Calculated properties

Within DFT (PBEsol), the (010) facet of Si5C3 (Cm) (6.4 Å film) is found to have an electron affinity (EA) of 4.77 eV.

Within DFT (PBEsol), the (11-20) facet of R8 Si (11.7 Å film, hydrogen-capped) is found to have an electron affinity (EA) of 3.93 eV.